GGA-PBE gives Ta2AlB6 in R-3m (remark: doubtful: the cell and its end members may not have kept one structure) an energy of mixing from AlB2 and TaB2 in the P6/mmm structure of -3.650 meV/atom.